Calculated properties

1. single O vacancy near where Al2O3 meets the As-terminated (001) face of In0.5Ga0.5As, 4.1 Å into the amorphous Al2O3 from interface 1, the upper As-terminated (001) face of In0.5Ga0.5As against Al2O3, at a site bonded to 3 Al: hybrid DFT (HSE06) (remark: one site in one model; shallow levels aren't counted) stable charge across the gap of In0.5Ga0.5As 0.00 e